Relaxed structures from a DFT study of the gas-phase abstraction Rh(EtCp)(CO)2 + CH3 → Rh(cyclo[C(CH2CH2)CHCHCHCH])(CO)2 + CH4

They can include metastable forms and fragments. Learned potentials proposed many of the starting structures.

A free molecule (9 C, 8 H, 2 O and 1 Rh atoms, doublet), relaxed in ωB97X-D3(BJ):
20
pbc="F F F"
Rh 1.262 0.014 0.415
C -1.27 -0.82 -2.252
H -0.242 -0.55 -2.508
H -1.923 -1.207 -3.039
C -1.707 -0.863 -0.826
H -2.782 -0.612 -0.755
H -1.632 -1.897 -0.43
C -0.941 0.054 0.093
C -0.737 -0.166 1.511
H -1.04 -1.057 2.06
C -0.054 0.947 2.03
H 0.273 1.085 3.059
C 0.158 1.879 0.942
H 0.641 2.852 1.033
C -0.465 1.364 -0.226
H -0.521 1.844 -1.201
C 3.055 0.463 0.693
O 4.148 0.753 0.866
C 1.751 -1.558 -0.459
O 2.026 -2.526 -1.006

The reactants' complex (10 C, 12 H, 2 O and 1 Rh atoms, doublet), relaxed in ωB97X-D3(BJ):
25
pbc="F F F"
Rh 1.05 0.857 -0.593
C -1.385 -1.955 0.478
H -1.792 -2.969 0.343
H -1.55 -1.391 -0.453
H -1.974 -1.466 1.27
C 0.097 -2.011 0.84
H 0.227 -2.574 1.782
H 0.653 -2.575 0.073
C 0.752 -0.665 1.014
C 0.136 0.539 1.474
H -0.922 0.684 1.682
C 1.148 1.539 1.522
H 1.004 2.578 1.818
C 2.423 0.921 1.232
H 3.39 1.423 1.233
C 2.181 -0.428 0.922
H 2.923 -1.174 0.641
C 0.574 -0.101 -2.118
O 0.259 -0.71 -3.034
C 1.154 2.446 -1.571
O 1.214 3.427 -2.156
C -2.891 0.903 -1.598
H -1.999 1.255 -1.074
H -3.879 1.005 -1.144
H -2.792 0.442 -2.583
